Simulation summary

Co(tmeda)Cl adsorbed on Si-terminated CoSi2(111) (tmeda: tetramethylethylenediamine) was studied in optB88-vdW//rev-vdW-DF2 (remark: the same calculation in rev-vdW-DF2 missed its lab check; some starts fell apart, so it may be short-lived), where its E_f [Co(s)/CH4(g)/NH3(g)/HCl(g)/H2(g) references] equals 3.04 eV. Within DD-PBE0, interstitial fluorine in low-density amorphous InGaZnO4 (5.53 g/cm³) (at a site where it rests at charge -1 as a fluoride ion, with F bonded to Zn at 1.97 Å, In at 2.29 Å, Zn at 2.38 Å, Fermi level at the conduction band minimum, against ½F2) (remark: a learned potential made the glass; not checked against measurements; one site in one model) is found to have a formation energy of the defect in the -1 charge state of -3.50 eV. Within RPBE//rev-vdW-DF2, Rh(CCHCHCHCH)(C2H4)2 (with cyclic CCHCHCHCH) adsorbed on the Rh(211) slab (remark: the same calculation in rev-vdW-DF2 missed its lab check) is found to have an E_form (ref. Rh(s), CH4(g), H2(g)) of 10.09 eV. Within rev-vdW-DF2, OCHC(O)O adsorbed on Cu(111) (remark: this method missed its lab check) is found to have an E_form (ref. H2O(g), CH4(g), H2(g)) of 3.94 eV. Within optB88-vdW//rev-vdW-DF2, cyclo[CH2CH2CHCHCH] adsorbed on Al-terminated θ-CuAl2(001) (remark: the same calculation in rev-vdW-DF2 missed its lab check) is found to have a formation energy relative to CH4(g) and H2(g) of 3.92 eV. Within DFT-HSE06, an interstitially incorporated N2 molecule in amorphous-phase Ga2O3 (at a site beside a void where it rests at charge 0 as an N2 molecule, with N bonded to no metal, and N bonded to no metal, Fermi level at the conduction band minimum, against N2 gas) (remark: a learned potential made the glass; not checked against measurements; without dispersion; one site in one model) is found to have a formation energy of the defect in the 0 charge state of 0.21 eV. Within HSE06 (relaxed in HSE06), amorphous In2O3 with one O atom replaced by F (at an O site originally bonded to In at 2.05 Å, In at 2.11 Å, In at 2.20 Å, In at 2.23 Å, Fermi level at the conduction band minimum, against ½F2 and ½O2) (remark: a learned potential made the glass; not checked against measurements; one site in one model; the ion has left its site, so it's more like an interstitial near a neutral vacancy) is found to have a formation energy of the defect in the -1 charge state of 0.80 eV. CHOH adsorbed on Al-terminated Al3Ti(110) was studied in RPBE//rev-vdW-DF2 (remark: the same calculation in rev-vdW-DF2 missed its lab check), where its E_form (ref. CH4(g), H2O(g), H2(g)) equals 2.55 eV. Si/Ti-terminated Ti5Si3(0001) with adsorbed SiI was studied in r2SCAN+rVV10//rev-vdW-DF2 (remark: the same calculation in rev-vdW-DF2 missed its lab check; run without spin, with rev-vdW-DF2's change with spin added; the program warned about an electronic state), where its E_form (ref. SiH4(g), HI(g), H2(g)) equals -1.98 eV. Within optB88-vdW//rev-vdW-DF2, Mo(110) with adsorbed MoO(CH3)Cl2 (remark: the same calculation in rev-vdW-DF2 missed its lab check; a bond is so stretched that an adsorbate may be little more than its pieces; some starts fell apart, so it may be short-lived) is found to have an E_f [Mo(s)/CH4(g)/HCl(g)/H2O(g)/H2(g) references] of -4.04 eV. OH on O-precovered Ir(111) (5.8 O/nm²) (1.03 nm² cell) was studied in r2SCAN+rVV10//rev-vdW-DF2 (remark: the same calculation in rev-vdW-DF2 missed its lab check on clean surfaces), where its formation energy relative to H2O(g) and H2(g) equals 0.10 eV and its adsorption energy relative to that on the clean surface (positive = destabilized) equals 0.00 eV. Within DFT-r2SCAN, an interstitial O2 molecule in 1:2:1 amorphous In-Ga-Zn oxide (ratio In:Ga:Zn) (at a site beside a void where it rests at charge 0 as a triplet O2 molecule, with O bonded to no metal, and O bonded to no metal, Fermi level at the conduction band minimum, against O2 gas) (remark: a learned potential made the glass; not checked against measurements, and a related check on crystals missed; without dispersion; one site in one model; in a larger cell the conduction band may take its electrons) is found to have a formation energy of the defect in the -2 charge state of -0.25 eV.